Compound, System, Theory, Remark, Result
amorphous InGaZnO_x (In/Ga/Zn molar ratio 1/1/4), "O atom (bonded to 1 In, 1 Ga and 2 Zn at 1.81 to 2.44 Å), quenched, defect-free, sample ID 3", r²SCAN with semicore states, such values missed their lab check; a learned potential made the glass, quadrupole coupling C_Q of ¹⁷O 3.76 MHz
amorphous InGaZnO4, "O atom (bonded to 1 In, 1 Ga and 1 Zn; 3.51 Å from the defect) at interstitial H (charge -1; as a hydroxyl; nearest metals Zn at 2.4 Å, Ga at 2.5 Å, Ga at 2.5 Å, In at 2.7 Å and Zn at 3.2 Å)", LAK on r²SCAN geometries, "such values missed their lab check; a learned potential made the glass; metals trap two of the electrons, and in HSE06 such forms are almost never as stable as charge +1; includes a lasting rearrangement of the glass", quadrupole coupling C_Q of ¹⁷O 4.11 MHz
amorphous InGaZnO_x (In/Ga/Zn molar ratio 3/1/2), "O atom (bonded to 3 In and 1 Zn; to 4 In without the defect; 3.77 Å from the defect) at an O vacancy holding one H (charge +1; as H on metal; the missing O was bonded to 2 In and 2 Zn; nearest metals Zn at 1.8 Å, In at 2.1 Å, In at 2.5 Å, Zn at 2.6 Å and In at 3.1 Å)", LAK on r²SCAN geometries, such values missed their lab check; a learned potential made the glass, quadrupole coupling C_Q of ¹⁷O 3.98 MHz
amorphous InGaZnO_x (In/Ga/Zn molar ratio 2/2/1), "O atom (bonded to 1 In and 2 Zn at 1.91 to 2.11 Å), quenched, defect-free, sample ID 3", r2SCAN, such values missed their lab check; a learned potential made the glass, quadrupole coupling C_Q of ¹⁷O 4.87 MHz; field-gradient asymmetry η 0.62
amorphous InGaZnO_x (In/Ga/Zn molar ratio 4/2/3), "O atom (bonded to 1 In and 2 Ga at 1.88 to 2.11 Å), quenched, defect-free, sample ID 5", r²SCAN with semicore states, such values missed their lab check; a learned potential made the glass, quadrupole coupling C_Q of ¹⁷O 4.57 MHz
amorphous InGaZnO_x (In/Ga/Zn molar ratio 1/3/2), "O atom (bonded to 1 In and 2 Ga at 1.79 to 2.04 Å), quenched, defect-free, sample ID 5", LAK on r²SCAN geometries, such values missed their lab check; a learned potential made the glass, quadrupole coupling C_Q of ¹⁷O 3.95 MHz
amorphous InGaZnO_x (In/Ga/Zn molar ratio 2/1/1), "O atom (bonded to 1 In and 2 Ga; 3.16 Å from the defect) at an O vacancy (charge +2; the missing O was bonded to 1 In, 1 Ga and 2 Zn; nearest metals Zn at 1.9 Å, In at 2.4 Å, Zn at 2.8 Å, Ga at 2.8 Å and Ga at 3.6 Å)", HSE06 on r²SCAN geometries, such values missed their lab check; a learned potential made the glass; includes a lasting rearrangement of the glass, quadrupole coupling C_Q of ¹⁷O 5.76 MHz
a-InZnO (In:Zn = 1:3), "O atom (bonded to 3 In and 1 Zn at 2.16 to 2.28 Å), quenched, defect-free, sample ID 4", r2SCAN, such values missed their lab check; a learned potential made the glass, quadrupole coupling C_Q of ¹⁷O -2.41 MHz; field-gradient asymmetry η 0.11